Calculated properties

formula & space group & theory & reflectance at 450 nm [%] & reflectance at 550 nm [%] & reflectance at 633 nm [%] & reflectance at 650 nm [%] \\
\hline
Ga2Hf & I4_1/amd, tetragonal & DFT (r2SCAN) & 57 & 56 & 53 & 53 \\